Simulation summary

WMoHf2O10 (#8) by DFT-PBE (remark: doubtful: it includes the strain energy of another functional's geometry) -> formation energy per atom -2.58 eV atom⁻¹
TiHf2C3 (#164) by PET-MAD-S 1.6 (machine-learned potential) (remark: without LO-TO splitting) -> top zone-centre optical mode 681 1/cm
CrB-type NiB, neutral B vacancy defect (Vac_B), 24-atom simulation cell, B-rich chemical potentials by PET-MAD-S 1.6 (machine-learned potential) -> formation energy E_f -0.05 eV
MoSeTe (#186), atomically thin sheet, 1-layer slab by DFT-r2SCAN -> effective mass of electrons 0.57 m0